First-principles data

| Crystal | Space group | Method | Result |
|---|---|---|---|
| LiCa3Bi2H | Pnma | r2SCAN+rVV10 | distance between the nearest lithium and hydrogen atoms 2.14 Å; distance between the nearest calcium and hydrogen atoms 2.40 Å; distance between the nearest lithium and bismuth atoms 2.75 Å |
| Y4CuAg | P4/mmm | r2SCAN | distance between the nearest yttrium and copper atoms 3.02 Å; distance between the nearest yttrium and silver atoms 3.13 Å |
| SrZn2SnGe | I4mm | r2SCAN | distance between the nearest zinc and germanium atoms 2.61 Å; distance between the nearest tin and germanium atoms 2.70 Å; distance between the nearest strontium and zinc atoms 3.45 Å |
| ScMnRuSi2 | I-4m2 | r2SCAN | shortest Si–Si bond length 2.34 Å; distance between the nearest manganese and silicon atoms 2.38 Å; distance between the nearest ruthenium and silicon atoms 2.38 Å; distance between the nearest scandium and silicon atoms 2.98 Å |
| inverse perovskite Nd3PbN | - | r2SCAN+rVV10 | distance between the nearest neodymium and nitrogen atoms 2.50 Å; distance between the nearest neodymium and lead atoms 3.54 Å |
| Rh3Se4 | C2/m | r2SCAN | distance between the nearest rhodium and selenium atoms 2.43 Å |
| Y2GaSi | Amm2 | r2SCAN | distance between the nearest gallium and silicon atoms 2.53 Å; distance between the nearest yttrium and gallium atoms 3.01 Å; distance between the nearest yttrium and silicon atoms 3.01 Å |
| Ca4AuGa | C2/c | r2SCAN | distance between the nearest calcium and gold atoms 3.03 Å; distance between the nearest calcium and gallium atoms 3.04 Å |
| ZrPdAgAl | F-43m | r2SCAN | distance between the nearest palladium and aluminum atoms 2.82 Å; distance between the nearest zirconium and silver atoms 2.82 Å; distance between the nearest zirconium and palladium atoms 2.82 Å |
| Ni2AuSn | Fm-3m | r2SCAN | distance between the nearest nickel and gold atoms 2.66 Å; distance between the nearest nickel and tin atoms 2.66 Å |
| Rb2TeS | Pnma | r2SCAN+rVV10 | distance between the nearest tellurium and sulfur atoms 2.56 Å; distance between the nearest rubidium and sulfur atoms 3.29 Å |
| Mn2RhPd | Cmmm | r2SCAN | distance between the nearest manganese and palladium atoms 2.68 Å; distance between the nearest manganese and rhodium atoms 2.68 Å |